We ran r²SCAN+U on Ba4Mn2O7 [Cmce] (at 600 K) and found that its κ_L,a is 2.3 W/(m K), its lattice thermal conductivity κ_l in the b direction is 2.6 W/(m K) and its lattice thermal conductivity along the c axis is 2.7 W/(m K).